1. KNaS (Pnma): HSE06 theoretical band-gap energy 3.70 eV
2. BiCu3Co4O12 (Im-3): r2SCAN+U+rVV10 theoretical band-gap energy 0.57 eV
3. SrZrGeO5 (C2/c): HSE06 theoretical band-gap energy 5.46 eV
4. Lu2MgO4 (Cmcm): r2SCAN theoretical band-gap energy 3.72 eV
5. TiSbO4 (P-1): HSE06 theoretical band-gap energy 2.52 eV
6. Zn3SeS2 (Imm2): r2SCAN theoretical band-gap energy 2.31 eV
7. Rh2Sn (Pnma): vdW-DF3-opt2 theoretical band-gap energy 0.00 eV
8. AlGeSe3 (P-31m): optB86b-vdW theoretical band-gap energy 1.12 eV
9. Ba2ZnWO6 (Fm-3m): r2SCAN theoretical band-gap energy 3.44 eV
10. Ag2ZnBr2Cl2 (Pmn21): DD-r2SCANH with spin-orbit coupling theoretical band-gap energy 4.71 eV
11. SrCoAl4 (Pmma): r2SCAN theoretical band-gap energy 0.00 eV
12. K2HgGeSe4 (I-42m): HSEsol theoretical band-gap energy 2.40 eV